orthorhombic Cu2SiS3 [Imm2, #44] | TM | me*: 0.40 m0
monoclinic Hg2InAlCl4 [Cm, #8] | DFT (r2SCAN) (remark: doubtful) | me*: 0.68 m0
CsCuSe [Cmcm] | MS-PBEl | me*: 0.54 m0
tetragonal Nb2FePtSn2 [I-42d, #122] | r2SCAN+rVV10 (remark: doubtful) | me*: 0.29 m0
trigonal Mg3Hg3S4Te2 [P3m1, #156] | HISS | me*: 0.15 m0
triclinic Al7P4SbAs2 [P1, #1] | r2SCAN+SOC (remark: doubtful) | me*: 0.32 m0
rhombohedral Sr2AsCl [R-3m, #166] | HSE12 | me*: 0.30 m0
rhombohedral Mg3In2O6 [R3m, #160] | DFT (r2SCAN) | me*: 0.35 m0
trigonal MgSnTe2 [P3m1, #156] | SCAN (remark: doubtful) | me*: 0.44 m0
Na4AuIBrCl [P2/m] | optB88-vdW | me*: 0.33 m0
tetragonal Ba5Bi2OSe [P4/mmm, #123] | AK13 | me*: 0.53 m0
Ga5B3P8 [R3m] | DFT (PBEsol) | me*: 0.35 m0
orthorhombic LiGaSSe [I2_12_12_1, #24] | DFT (r2SCAN) | me*: 0.32 m0
rhombohedral Zn2Sc3InO8 [R-3m, #166] | DFT (PBEsol) | me*: 0.34 m0
trigonal FrLi3S2 [P-3m1, #164] | DFT (PBEsol) | me*: 0.38 m0
half-Heusler HfCoBi [F-43m, #216] | N12 (remark: doubtful) | me*: 1.38 m0
orthorhombic SrLaAgSeTe2 [Cmcm, #63] | DFT (r2SCAN) | me*: 0.69 m0
orthorhombic Cs2NaLiZn2Se4 [C222, #21] | DFT (PBEsol) | me*: 0.19 m0
CaIn2O4 [P21/m] | r2SCAN+D3(BJ) | me*: 0.33 m0
orthorhombic CsKAuAs [Ama2, #40] | DFT (r2SCAN) | me*: 0.64 m0
Mg6CdO7 [Immm] | DFT (PBEsol) | me*: 0.36 m0
rhombohedral CAsO3 [R-3m, #166] | r2SCAN+D3(BJ) | me*: 0.31 m0
monoclinic CdPb3Se2STe [Cm, #8] | LAK | me*: 0.92 m0
triclinic ZnCdSn2P3Sb [P1, #1] | DFT (r2SCAN) | me*: 0.06 m0
InAl2NP2 [Imm2] | hybrid DFT (HSE06) | me*: 0.19 m0
triclinic CaGa2S3Se [P1, #1] | DFT (r2SCAN) | me*: 0.34 m0
orthorhombic RaMg2S2O [Immm, #71] | TASK | me*: 0.46 m0
orthorhombic ordered BaSe0.25Te0.75 [Pmmm, #47] | hybrid DFT (HSE06) (remark: doubtful) | me*: 0.38 m0
ScAlPAs [R3m] | MS1 | me*: 1.64 m0
BeHg2TeSe2 [Cmc21] | optPBE-vdW (remark: doubtful: the gap is so narrow that the bands may be inverted) | me*: 0.04 m0
ScSbO4 [P21/c] | DFT (PBEsol) | me*: 0.46 m0
monoclinic Mg3SSeTe [Cm, #8] | hybrid DFT (HSE06) | me*: 0.22 m0